Calculated properties

cubic diamond (C), C-B pair (C_{i}–B_{C}), charge 0, C1 but nearly Cs symmetry, local vibrational mode: the 2nd highest of 2, mainly a stretch of C-C by HSE06 at r2SCAN's lattice => vibrational frequency in the harmonic approximation 1539 cm⁻¹
the reactant complex of the gas-phase protolysis TaCl5 + CH3C(O)OH → Ta(CH3C(O)O)Cl4 + HCl, singlet by PBE0-D3(BJ)//ωB97X-D3(BJ) (remark: not checked against measurements) => enthalpy relative to the separated reactants at 298 K -95.9 kJ/mol
the reaction HfF4(g) + 3 SiH3N(CH3)2(g) → HfSi(s) + 3 CH3NCH2(g) + 2 SiF2(g) + 6 H2(g) by optB88-vdW//rev-vdW-DF2 (remark: this method missed its lab check, putting depositions too far uphill) => reaction energy (electronic) 7.09 eV, Gibbs free energy of reaction at 200 °C and 1 bar partial pressure of each gas 2.08 eV, Gibbs free energy of reaction at 300 °C and 1 bar partial pressure of each gas 1.20 eV, Gibbs free energy of reaction at 400 °C and 1 bar partial pressure of each gas 0.31 eV
amorphous oxide of In and Zn in the atomic ratio 2:1, O atom (neighbours Zn at 2.01 Å (which has 4 O), In at 2.11 Å (5 O), In at 2.11 Å (6 O); 2.48 Å from the defect) at an O vacancy with one H 3.8 Å away (charge -1; as H on metal; the missing O was bonded to 3 In and 1 Zn; the metals nearest to the vacant site are Zn at 1.8 Å, In at 1.8 Å, In at 2.2 Å, Zn at 2.9 Å and In at 3.2 Å) by r2SCAN ΔSCF (remark: not checked against measurements; a learned potential made the glass; it may ionize in a larger cell; metals trap two of the electrons, and in HSE06 such forms are almost never as stable as charge +1; without the cell's charged background, about 0.2 eV higher per unit of positive charge) => oxygen 1s core-level binding energy minus its mean value in the film without defects -0.81 eV
H interstitial near the amorphous HfO2/amorphous SiO2 interface, distance to interface 1 = 0.1 Å, in a-HfO2, CN(O) = 1 at q = +1, CN(Si) = 1 at q = -1 by r²SCAN (remark: one site in one model; a metastable level in HSE06; includes a wider rearrangement of the stack; the H stays a proton, with its electrons on the stack's own atoms; not converged with the cell's size; the same calculation in HSE06 missed its lab check) => thermodynamic charge-state transition energy (0/-1) measured from the valence band top of amorphous HfO2 1.23 eV
a-InGaZnO (In:Ga:Zn = 2:1:3), Zn atom (bonded to 4 O; to 5 O without the defect; 2.82 Å from the defect) at interstitial H (charge -1; as a hydroxyl; nearest metals Zn at 2.5 Å, In at 2.7 Å, Zn at 2.7 Å, Zn at 2.8 Å and In at 3.1 Å) by LAK on r2SCAN geometries (remark: such values missed their lab check; a learned potential made the glass; metals trap two of the electrons, and in HSE06 such forms are almost never as stable as charge +1; includes a lasting rearrangement of the glass) => QCC C_Q for Zn-67 -24.3 MHz
amorphous oxide of Ga and Zn in the atomic ratio 1:1, O atom (neighbours Ga at 1.82 Å (which has 4 O), Ga at 1.83 Å (4 O), Zn at 1.96 Å (4 O)), quenched structure 3, no defects, broadening of 1 eV, energy axis shifted so the ZnO peak matches experiment by LAK with a full core hole on r2SCAN geometries (remark: such values missed their lab check; a learned potential made the glass) => photon energy at which the O K-edge absorption cross section first reaches 0.25 Mb 532.81 eV, O K-edge XAS centroid (528–548 eV) 538.62 eV, location of the 1st of 2 maxima in the O K-edge absorption cross-section 536.3 eV, energy of the 2nd of 2 peaks in the O K-edge XANES 538.4 eV
amorphous form of Ga2O3, O atom (bonded to 3 Ga; 3.08 Å from the defect) (the lower in coupling of 2 such) at an O vacancy holding one H (charge +1; as H on metal; the missing O was bonded to 3 Ga; nearest metals Ga at 1.6 Å, Ga at 2.8 Å, Ga at 3.0 Å, Ga at 3.1 Å and Ga at 3.3 Å) by r²SCAN (remark: such values missed their lab check; a learned potential made the glass) => oxygen-17 quadrupolar coupling C_Q 5.33 MHz, electric-field-gradient (EFG) asymmetry η 0.54
bare tetragonal SrTiO3(001), SrO-ended, ordered monolayer of the phosphonic acid C18H39O3P (R-PO(OH)2 → RPO3H* + H*, R = octadecyl, H* on a surface anion), 2.2 molecules per nm², 2 per cell by rev-vdW-DF2 (remark: this kind of calculation missed its lab check; protons moved, so the layer isn't quite the equation's product; includes a rearrangement of the surface) => ML thickness (top atom of uncoated substrate to top atom of film, leaving out H) 12.4 Å
dicobalt hexacarbonyl tert-butylacetylene adsorbed on Si0.5Ge0.5(100), with OH on each dimer's Si and H on its Ge, on alternate sides of the row, molecular adsorption, coverage 0.41 nm⁻² by HSE06-D3//r2SCAN+rVV10 (remark: not checked against measurements; one random arrangement of the alloy) => adsorption energy, defined as E(adsorbate/surface) − E(surface) − E(free adsorbate) -0.87 eV
NiAl (Pm-3m), in shear on (001) along [100], other stresses relaxed by r²SCAN => elastic strain energy per atom at a shear strain of 1.4% 0.9 meV atom⁻¹, elastic strain energy per atom at a shear strain of 3.5% 5.9 meV atom⁻¹, elastic strain energy per atom at a shear strain of 7% 23.8 meV atom⁻¹, elastic strain energy per atom at a shear strain of 10.5% 53.3 meV atom⁻¹, elastic strain energy per atom at a shear strain of 14% 93.1 meV atom⁻¹, elastic strain energy per atom at a shear strain of 17.5% 141.5 meV atom⁻¹
O on N's site with added H near the interface of pseudomorphic Al0.25Ga0.75N on GaN(0001), 4.2 Å inside GaN from interface 1, Al0.25Ga0.75N/GaN on the (0001) Ga face by HSE (remark: one site in one model; the passivant doesn't stay bonded at the defect; this method missed its lab check) => ε(+2/0) − E_VBM, GaN 2.32 eV
bare Re(0001), ordered monolayer of the amine C6H7N (R-NH2 → RNH2*, R = phenyl), 3.81 molecules per nm², 2 per cell by BEEF-vdW on rev-vdW-DF2 geometries (remark: this kind of calculation missed its lab check; such changes were mostly too negative; not every molecule is bonded to the surface; a ring has leant over, and binds through its carbons) => WF shift vs. uncoated substrate -1.95 eV
c-In2O3, vacancy-Sn pair (V_{In}–Sn_{In}), 6-fold O-coordinated In site (mean distance 2.18 Å) and 6-fold O-coordinated In site (mean distance 2.19 Å), total magnetic moment 1 μB for q = +1 and 0 μB for q = 0 by HSE06 + one-dimensional multiphonon theory (remark: one charge is never the lowest (negative U); a lower electronic state was found; the host also self-traps holes; from an extrapolated curve; such values missed their lab check badly, and real capture can be far faster) => hole-capture cross section of the 0 charge state at 300 K, direct multiphonon process 1.5e-15 cm², hole-capture cross section of the 0 charge state at 150 K, direct multiphonon process 1.3e-15 cm², hole-capture cross section of the 0 charge state at 450 K, direct multiphonon process 1.6e-15 cm², nonradiative hole capture coefficient at 300 K, direct multiphonon emission, for a centre initially in charge state 0 7.7e-09 cm³/s, apparent activation energy Eσ for hole capture at charge 0, from the cross-section near 300 K 0.01 eV
β-Si3N4, Ir interstitial (Ir_{i}), charge -2, spin 1/2, about C3h symmetry, nucleus: Si with 4 N at 1.78 to 1.86 Å and 1 Ir at 2.45 Å, 2.45 Å from the atom with the most spin, mean of 3 alike by HSE (remark: this charge is never the stable one) => site spin magnetisation (Voronoi-cell integration) 0.042 electrons, net s-electron spin within the atom's projector augmented-wave sphere 0.001 electrons, p contribution to the site's PAW-sphere spin magnetisation 0.010 electrons, integrated d spin density inside the atomic PAW sphere 0.008 electrons
WSi2 (I4/mmm), P trapped at a vacancy of Si, P next to 5 W and 9 Si by PBEsol on rescaled r2SCAN geometries (remark: not checked against measurements) => binding energy of interstitial phosphorus to the vacancy excluding ZPE (positive for attraction) 8.22 eV, P–vacancy binding energy (relative to interstitial P, positive for attraction, with r2SCAN ZPE correction) 8.24 eV
ordered Hf0.5Zr0.5O2 (#7), Hf-site Zn (Zn_{Hf}), M_tot = 1 μ_B at q = -1, M_tot = 0 μ_B at q = -2 by HISS (remark: one charge is never the lowest (negative U); such values missed their lab check) => photoluminescence linewidth at 0 K for recombination of a conduction-band electron with the defect in charge state -1 0.58 eV
hydroxylated monoclinic HfO2(-111), with 2.3 terminal OH and 2.3 bridging OH per nm², surface Hf atom (bonded to 6 O; 2.1 Å below the adsorbate-free surface's top heavy atom) beside reacted Ta(NtBu)(NEt2)3 (turned into C16H40N4Ta (with H from the slab, on O)), coverage 0.57 per nm² by HSE06 ΔSCF on r2SCAN+rVV10 geometries (remark: its lab check passed, but had no case like this; other products may be lower; less sure, as electrons probably drifted into a level that the hole pulls down; less sure for a transition metal in a compound) => Hf 4f7/2 binding energy shift relative to the substrate peak 0.17 eV
gas-phase dissociative electron attachment e⁻ + MnCp(CO)(PH3) → Mn(CO)(PH3)⁻ + Cp by PBE0-D3(BJ)//ωB97X-D3(BJ) (remark: not checked against measurements; a ground state's spin is unsure) => reaction threshold energy from thermochemistry at 0 K 2.90 eV
amorphous Si2N2O, reaction Si-N + HCl → Si-Cl + H-N of one molecule with one Si-N bond, at one 1.73 Å bond picked for a low transition state, with the attacked Si bonded to 1 O and 3 N, and the leaving N to 3 Si at angles of 93° and 156° to the bond by PBE0-D3(BJ) on r2SCAN+rVV10 geometries (remark: a learned potential made the glass; the attacked bond doesn't fully break) => computed zone-center band gap of the reacted supercell 5.07 eV
hydroxylated (101) face of α-cristobalite SiO2 with 4.9 OH nm⁻² present as single silanols, loss peak (mostly the O-H stretch of weakly hydrogen-bonded OH bonded to Si; the 2nd highest in wavenumber of 3 such) in the infrared difference spectrum (after less before, reacting groups only, field normal to the surface, 20 cm-1 line width) of the step O-MoOCl3* + H2O → O-MoOCl2(OH)* + HCl (earlier: MoOCl4 binds at O-H and loses Cl as HCl), 1.6 nm² per periodic cell by r2SCAN+rVV10 (remark: such values missed their lab check in r2SCAN+rVV10; the product may have lower forms) => vibrational frequency in the harmonic approximation 3751 cm⁻¹
gas-phase dissociative electron attachment e⁻ + YH(NEtMe)2 → YH(NEtMe) + NEtMe⁻ by B2GP-PLYP-D3(BJ)//ωB97X-D3(BJ) (remark: not checked against measurements) => reaction threshold energy from thermochemistry at 0 K 3.16 eV
the reaction CH3OH* → CH3* + OH* on Mo(321) precovered with 10.8 F per nm², 1.11 nm² cell by r2SCAN+rVV10//rev-vdW-DF2 (remark: not checked against measurements) => surface reaction energy ΔE, each adsorbate in its own cell -1.15 eV
Pca2_1 ZrO2 (101) slab in vacuum (8 cation layers), polar along c, each face carrying 1 HF per 37 Å² surface cell by r2SCAN on r2SCAN+rVV10 geometries (remark: not checked against measurements; it may have no barrier to the lower form; sensitive to the arrangement of H; only metastable) => vacuum level on the side the polarization points toward minus that on the opposite side -1.96 eV
the gas-phase ligand exchange InHCl2 + AlH3 → InH2Cl + AlH2Cl by PW6B95-D3(BJ)//ωB97X-D3(BJ) (remark: not checked against measurements) => enthalpy change of the reaction at 298 K -55.0 kJ/mol
a-InGaZnO (In:Ga:Zn = 2:3:1), Ga atom (with a share of the trapped electrons; neighbours O at 1.84, 1.90 and 1.91 Å; nearest metal Ga at 2.43 Å; 4.59 Å from the defect) at an O vacancy holding one H (charge -1; as H on metal; the missing O was bonded to 2 In and 1 Ga; nearest metals In at 1.6 Å, Ga at 2.4 Å, In at 2.4 Å, Ga at 2.8 Å and Zn at 3.1 Å) by r2SCAN ΔSCF (remark: not checked against measurements; a learned potential made the glass; metals trap two of the electrons, and in HSE06 such forms are almost never as stable as charge +1; without the cell's charged background, about 0.2 eV higher per unit of positive charge) => gallium 2p core-level binding energy minus its mean value in the film without defects -0.40 eV
amorphous InGaZnO4 (cooled at 270 K/ps), O atom (bonded to 2 In, 1 Ga and 1 Zn; to 2 In and 1 Ga without the defect; 2.91 Å from the defect) at interstitial H (charge +1; as a hydroxyl; nearest metals Zn at 2.6 Å, In at 2.6 Å, In at 2.7 Å, Zn at 2.9 Å and Ga at 3.2 Å) by HSE06 on r2SCAN geometries (remark: such values missed their lab check; a learned potential made the glass; includes a lasting rearrangement of the glass) => oxygen-17 quadrupolar coupling C_Q -2.94 MHz
Ni on Si's site near the interface of pseudomorphic Si0.75Ge0.25 on Si(001), depth 1.9 Å in Si (interface 1), site coordinated by 4 Si by r²SCAN (remark: one site in one model) => ε(0/-1) − E_VBM, Si0.75Ge0.25 0.26 eV
zinc-blende GaAs (F-43m), As on Ga's site next to a vacancy of Ga, net spin 0 μB at charge -1 and 1 μB at charge -2 by HISS (remark: such values missed their lab check) => vertical emission energy for radiative capture of an electron by the defect in charge state -1 0.07 eV, vertical photoionization energy for electron emission from charge state -2 0.45 eV, vertical transition energy for radiative hole capture, initial charge state -2 1.27 eV, vertical absorption energy for exciting a valence band electron to the defect at charge -1 1.65 eV
initially bare Ru(10-10), after adsorbing 13.1 H per nm², 0.92 nm² cell by r2SCAN+rVV10 (remark: r2SCAN+rVV10's magnetism here may be an artefact) => mean Bader charge before modification of surface Ru bonded to 1 H of the added atoms -0.03 e, Q_Bader (mean, after modification) of surface Ru bonded to 1 added H 0.11 e, mean d(Ru–Ru) of intact back bonds, pre-modification, surface Ru receiving 1 added H 2.642 Å, average backbond length to Ru after the modification for surface Ru bound to 1 of the added H (intact backbonds only) 2.646 Å
gas-phase dissociation InMe2(SiCl3) → InMe(SiCl3) + CH3 by CCSD(T)//ωB97X-D3(BJ) (remark: not checked against measurements) => D_0 2.69 eV
wurtzite GaN, Sc-B pair (Sc_{Ga}–B_{Ga}), charge 0, Cs symmetry, atom: the defect's B, with 4 N as neighbours by r²SCAN => largest eigenvalue of the on-site force-constant matrix (all other atoms held fixed) 18.6 eV/Å², intermediate principal value of the onsite force-constant tensor Φii (all other atoms clamped) 16.9 eV/Å², minimum principal value of the onsite force-constant tensor Φii (all other atoms clamped) 12.0 eV/Å²